Computed values

HSE06 with 10% exact exchange gives RuGaO₄ (space group I4₁md) (share: 10) an E_g (HSE06, α = 10%) of 0.18 eV.

HSE06 with 10% exact exchange predicts that RbU2O6 (space group P4/nmm) (share: 10) has an E_g (HSE06, α = 10%) of 1.05 eV.